DFT results

HSE06 (partly with r²SCAN force constants) + T-matrix and Boltzmann transport predicts that Cuᵢ in 4H-carborundum (4H structure, charge state +1, orientationally averaged, electron-phonon scattering not included) (remark: the same calculation in r2SCAN missed its lab check on dopants that give free carriers; the defect's scattering is probably a little low; from a small supercell, whose images affect the defect strongly) has a lattice thermal conductivity at 300 K for a defect concentration of 1 × 10¹⁷ cm⁻³ of 468 W/(m·K), a lattice thermal conductivity at 300 K for a defect concentration of 1 × 10¹⁸ cm⁻³ of 441 W/(m·K), a phononic thermal conductivity at 300 K with 1 × 10¹⁹ defects per cubic centimetre of 348 W/(m·K) and a lattice thermal conductivity κL (300 K, 1e20 defects/cm³) of 192 W/(m·K).